Calculated properties

Calculations on monoclinic (P21/c) ZrO2 with Mg on 6.25% of the cation sites and Mo on 6.25% of the cation sites (stress-free, one quasi-random Zr28Mg2Mo2O64 cell) with DFT-PBEsol (remark: not checked against measurements) yield a mean optical permittivity of 5.51. Calculations on m-phase ZrO2 (P21/c) containing zinc at 6.25% and tungsten at 6.25% of all cations (fully relaxed Zr28Zn2W2O64 supercell, one special quasi-random structure) with hybrid DFT (HSE06) (remark: not checked against measurements) yield a mean optical permittivity of 4.59. Calculations on ZrO2 (polar orthorhombic, No. 29) doped with Y on 6.25% of cation sites and Cl on 3.12% of anion sites (fully relaxed Zr30Y2O62Cl2 supercell, one special quasi-random structure) with DFT (LDA) (remark: not checked against measurements) yield a mean optical permittivity of 5.50. With DFT (LDA), we obtain for Pca2₁ HfO2 with 6.25% Li on cation sites, compensated by vacancies on 4.69% of O sites (fully relaxed Hf30Li2O61 supercell, one special quasi-random structure) (remark: not checked against measurements) a mean optical permittivity of 4.95. Calculations on Pca2₁ Hf0.25Zr0.75O2 with 12.5% Ga on cation sites, compensated by vacancies on 3.12% of O sites (fully relaxed Zr21Hf7Ga4O62 supercell, one special quasi-random structure) with hybrid DFT (HSE06) (remark: not checked against measurements; the polar phase is strongly distorted) yield a mean optical permittivity of 4.46. Calculations on Gd–Ge co-doped polar o-phase Hf0.5Zr0.5O2 (Pca2_1) with Gd on 6.25% and Ge on 3.12% of cation sites, compensated by vacancies on 1.56% of O sites (fully relaxed Zr15Hf14Gd2GeO63 supercell, one special quasi-random structure) with hybrid DFT (HSE06) (remark: not checked against measurements) yield a mean optical permittivity of 4.47. With DFT-PBEsol, we obtain for Hf0.5Zr0.5O2 (polar orthorhombic, No. 29) doped with Al on 6.25% of cation sites and H on 3.12% of anion sites (fully relaxed Hf15Zr15Al2O62H2 supercell, one special quasi-random structure) (remark: not checked against measurements) a mean optical permittivity of 5.26. Calculations on Tm-doped monoclinic Hf0.5Zr0.5O2 (P21/c) with Tm on 6.25% of cation sites and charge-compensating vacancies on 1.56% of O sites (fully relaxed Hf15Zr15Tm2O63 supercell, one special quasi-random structure) with DFT (r2SCAN) (remark: not checked against measurements) yield a mean optical permittivity of 4.62. Calculations on the tetragonal polymorph of HfO2 (P42/nmc) with 6.25% of its cation sites taken by Mg and 6.25% by W (fully relaxed Hf28Mg2W2O64 supercell, one special quasi-random structure) with DFT (LDA) (remark: not checked against measurements; the tetragonal cell is distorted, and is tetragonal only on average) yield a mean optical permittivity of 5.22. With hybrid DFT (HSE06), we obtain for the tetragonal polymorph of HfO2 (P42/nmc) with 6.25% of its cation sites taken by Sr and 6.25% by Mo (fully relaxed Hf28Sr2Mo2O64 supercell, one special quasi-random structure) (remark: not checked against measurements; the tetragonal cell is distorted, and is tetragonal only on average) a mean optical permittivity of 4.46. Calculations on the tetragonal P42/nmc phase of HfO2 with Sr on 3.12% of the cation sublattice, 1.56% of O sites vacant for charge compensation and a further 1.56% vacant without compensation (fully relaxed Hf31SrO62 supercell, one special quasi-random structure) with hybrid DFT (HSE06) (remark: not checked against measurements; the tetragonal cell is distorted, and is tetragonal only on average) yield a mean optical permittivity of 4.51. With hybrid DFT (HSE06), we obtain for polar o-Hf0.5Zr0.5O2 co-doped on the cation sublattice with Y (6.25%) and P (6.25%) (fully relaxed Hf14Zr14Y2P2O64 supercell, one special quasi-random structure) (remark: not checked against measurements) a mean optical permittivity of 4.36.